Simulation summary

Compound & Symmetry & Theory & Mean atomic volume [A^3/atom] \\
\hline
BaAu3Si & Pm-3m & PET-MAD-S 1.6 (machine-learned potential) & 24.3 \\